gas-phase reaction WOI3 → WI3 + O by ωB97M(2)//PBE0-D3(BJ) (remark: not checked against measurements) => ΔH_298K of reaction 705.5 kJ/mol
single H2O inserted as an intact molecule or an OH pair into a low-density (5.24 g/cm³) a-InGaZnO4 model, at a site beside a void where it rests at charge 0 as two hydroxyls, with O bonded to In at 2.06 Å, In at 2.09 Å, and O bonded to Zn at 2.02 Å, In at 2.33 Å, In at 2.38 Å, Fermi level at the conduction band minimum, against water vapour by DD-PBE0 (remark: a learned potential made the glass; not checked against measurements, and a related check on crystals missed; without dispersion; one site in one model) => defect formation energy, q = 0 -0.74 eV